Simulation summary

## YBi$_{3}$Mo$_{4}$N$_{12}$ (space group C2)
PET-OMAD-S (machine-learned potential) results
formation enthalpy: -0.25 eV atom⁻¹

## K$_{2}$Sc$_{2}$Bi$_{2}$S (space group I4/mmm)
rVV10 results
formation enthalpy: -1.01 eV atom⁻¹